DFT results

Compound & Case & Theory & Remark & O-vacancy filling reaction energy vs. ½Cl$_2$ (q$_{empty}$ = 0, q$_{filled}$ = +1, E$_F$ at CBM, favorable below zero) [eV] & O-vacancy filling reaction energy vs. ½Cl$_2$ (q$_{empty}$ = +2, q$_{filled}$ = +1, E$_F$ at CBM, favorable below zero) [eV] \\
\hline
chlorine substituting for oxygen in amorphous InGaZnO$_4$ & 3-fold O site, pre-defect distances 1.89/1.89 Å to Ga and 2.20 Å to In & DFT-r2SCAN & a learned potential made the glass; not checked against measurements; one site in one model & -1.98 & -0.74 \\